First-principles data

a-InGaZnO (In:Ga:Zn = 1:2:1), O atom (of a hydroxyl; neighbours Ga at 1.88 Å (which has 4 O), In at 2.21 Å (6 O); H at 1.000 Å; 1.0 Å from the defect) at interstitial H (charge +1; as a hydroxyl; nearest metals Ga at 2.3 Å, In at 2.6 Å, Ga at 2.8 Å, Ga at 2.8 Å and Ga at 2.9 Å) by r2SCAN with a full core hole (remark: such values missed their lab check; a learned potential made the glass) => change in oxygen K-edge X-ray absorption onset energy from that of the same atom without the defect 2.05 eV, shift in the center of gravity of the O K-edge absorption relative to the same atom without the defect 1.23 eV
cubic Sc₂O₃, Ag interstitial defect by HSE06 hybrid DFT => d_min(Ag–O), q = +3 2.14 Å, d_min(Ag–O), q = +2 2.14 Å, d_min(Ag–O), q = +1 2.30 Å
H₂O₂-induced Ge–N bond breaking without O–O dissociation at an oxidized germanium nitride surface in water (cluster model: GeF₃-NH₂), 3 extra explicit H2O, [etchant] = 1 M, associative pathway by r2SCAN-D4/SMD//B3LYP-D4 (remark: this method missed its lab check; in ωB97M-V/SMD it lies below a neighboring minimum, so is no barrier from that side) => G(TS3, H transfer) − G(isolated reactants) at 25 °C -22.5 kJ/mol
zinc-blende GaAs in F-43m, Sb on Ga's site, net spin 0 μB at charge +2 and 1 μB at charge +1 by HISS (remark: this method missed its lab check) => trap level Et − Ev (1+/2+) 1.00 eV, trap depth Ec − Et (1+/2+) 0.72 eV
regular Si-N bond near the interface of Si₃N₄ on Si(001), 1.8 Å into the amorphous Si3N4 from interface 1, total charge 0, reaction: among the atoms of Si-N + H2O, a step that breaks Si-N and O-H and forms Si-O and N-H by HSE06 hybrid DFT (remark: one path at one site in one model; a more direct path may be much lower; more than one step, with one saddle converged; not checked against measurements) => forward activation energy 1.28 eV, reverse reaction barrier 1.52 eV
rutile SnO₂ in P4₂/mnm, No. 136, Co-for-Sn substitution, charge state 0, 1 unpaired electron, defect density 1e20 cm⁻³, isotropic average by r2SCAN + T-matrix and Boltzmann transport (remark: this method missed its lab check; leaves out scattering by the defect's spin or reorientation) => lattice thermal conductivity (T = 300 K, boundary mean free path Λb = 20 nm) 10.6 W/(m·K), lattice thermal conductivity (T = 300 K, boundary mean free path Λb = 100 nm) 19.6 W/(m·K), lattice thermal conductivity (T = 300 K, boundary mean free path Λb = 1000 nm) 30.9 W/(m·K)
S-doped 4H-SiC (P6₃mc, 3.0×10²¹ cm⁻³, 6.25% of C sites substituted), ordered array of neutral impurities on hexagonal (h) sites, 4 nearest-neighbor Si, pure host's r2SCAN lattice, local symmetry 3m, spin-orbit coupling neglected by TASK on r2SCAN geometries (remark: not checked against measurements; the structure may be peculiar to so small a cell; another form is close in energy, and other methods may prefer it; the conduction band edge is ill-defined) => ΔEC on doping, lowest sublevel of the split edge -2.783 eV, unfolding weight of the lowest-energy CBM sublevel 13 %, dopant-induced shift of the second-lowest CBM sublevel -0.243 eV, unfolded spectral weight of the second-lowest component of the split conduction band minimum 16 %, ΔE on doping (3rd-lowest sublevel of the split CB edge) -0.105 eV, spectral weight of the third-lowest split conduction-band-edge level 44 %
atomic F on ferromagnetic Co(0001) facets, most favorable site, 2.1 F atoms nm⁻² by rev-vdW-DF2 (remark: this method missed its lab check on pure metals) => chemisorption energy of F relative to HF(g) − ½ H₂(g), negative if exothermic -0.62 eV
the gas-phase dissociation Cu(OH)(dmap)⁺ → Cu(OH) + dmap⁺ (rearranged), dmap: 1-dimethylamino-2-propoxo by ωB97M-V//ωB97X-D3(BJ) (remark: not checked against measurements; a ground state's spin is unsure; the ion is at best metastable) => energy change on dissociation at 0 K -0.71 eV
wurtzite-phase Al₀.₆₇Sc₀.₃₃N(0001) layer between two molybdenum (110) contacts held at the same potential, 8 cation planes thick, ordered alloy with zigzag chains of the rarer cation, bcc Mo strained to fit the film, abrupt single-domain model, with W in place of the metal of the electrode's first plane at its top interface, polarized away from the top interface by PBEsol with a finer k-mesh on r2SCAN+rVV10 geometries (remark: the same calculation in HSE06 missed its lab check) => electron barrier height for polarization directed away from the interface 0.77 eV, electron Schottky barrier height with polarization pointing toward the interface 1.16 eV, hole barrier height for polarization directed away from the interface 2.08 eV, EF − EV at the interface that the polarisation points towards 1.69 eV
(Nd, Ta) co-doped TiO₂ in the α-PbO₂ structure (1 Nd and 1 Ta on Ti sites per 16 f.u.), lowest in energy of the arrangements tried, cell shape and volume relaxed by HSE06 on r2SCAN+rVV10 geometries (remark: the same calculation in r2SCAN+rVV10 missed its lab check; the rutile cell is partly reconstructed; the rutile cell can't hold a distortion that may lower it; the α-PbO2-type cell is partly reconstructed; the frozen 4f shell biases this method; these methods wrongly put other TiO2 phases below rutile; the α-PbO2-type cell's phonons weren't tested) => energy relative to rutile -44.5 meV per formula unit
amorphous-phase In₂O₃, In atom (bonded to 6 O; 3.68 Å from the defect) at an O vacancy with one H 2.1 Å away (charge -1; as H on metal; the missing O was bonded to 3 In; the metals nearest to the vacant site are In at 1.6 Å, In at 1.8 Å, In at 2.1 Å, In at 3.6 Å and In at 3.8 Å) by LAK on r2SCAN geometries (remark: such values missed their lab check, which had only other elements; a learned potential made the glass; it may ionize in a larger cell; metals trap two of the electrons, and in HSE06 such forms are almost never as stable as charge +1) => C_Q(¹¹⁵In) 158 MHz